- Hf2Nb5 in R-3m: HSE06 hybrid DFT formation energy from the elements 0.1 eV per atom
- Pd3SnSe5 in No. 146: SOGGA computed band gap 0.0 eV
- ordered Cd0.2Hg0.4Zn0.4Se in No. 119: r2SCAN meta-GGA (remark: without LO-TO splitting) highest-frequency Γ mode without LO–TO splitting 214 1/cm
- MgScZr2N in No. 123, on the lattice of MgScTi2N: DFT-LDA electronic density of states near the Fermi level (within about 0.2 eV) 0.463 states/eV per atom
- Zn2AlNO2 in No. 36: DFT (PBEsol) compression modulus 158 GPa
- NbCo4Al in No. 216: DFT-LDA formation energy from the elements -0.3 eV per atom
- BaAu2Zn2 in No. 139: WC electronic density of states near the Fermi level (within about 0.2 eV) 0.459 states/eV per atom
- PtAg3 in No. 194: PET-OMAD-S (machine-learned potential) C44 43.64 GPa, Poisson's ratio (Voigt–Reuss–Hill average) 0.349, longitudinal wave speed cL in a polycrystal 3.921 km s⁻¹, polycrystalline transverse sound velocity 1.888 km s⁻¹, θD from the mean sound velocity 250.2 K